Computed values

## Cl substituting for one Ni atom at a depth of 0.5 Å in Ni/Si-terminated NiSi(111), lattice parameters b < a < c, Cl moves off the lattice site on relaxation
rev-vdW-DF2 results
remark: this method missed its lab check on pure metals; metastable, as the impurity lies lower away from the site; reference state: metastable, as a structure with a displaced host atom lies over 1 eV lower
segregation energy (from the like site 4.0 Å deep, negative if this site is favored): -4.29 eV

## Si (silicon) (Fd-3m), thallium on a silicon site at a coherent twin boundary (CTB) on (111), q = -1
HSE06 on r2SCAN geometries (VASP) results
remark: not checked against measurements
segregation energy (on the site nearest the fault plane, negative if bound): -0.084 eV

## InP (F-43m), Al on In's site at the antiphase boundary on (110), after sliding sideways from the ideal structure, charge 0
PBEsol on r2SCAN geometries results
remark: not checked against measurements; the reference site may not be converged
segregation energy (on the site nearest the fault plane, negative if bound): 0.257 eV
segregation energy (on the lowest site near the fault, negative if bound): 0.072 eV

## AlP (aluminium phosphide) (F-43m), substitutional Te on the P site at the (111) intrinsic stacking fault, q = +1
PBEsol on rescaled r2SCAN geometries (VASP) results
remark: not checked against measurements; uncertain by about 0.005 eV from the potential step across the fault
segregation energy (on the site nearest the fault plane, negative if bound, from the side of the polar fault on which the guest's energy is lower): 0.037 eV
segregation energy (on the lowest site near the fault, negative if bound, from the side of the polar fault on which the guest's energy is lower): -0.013 eV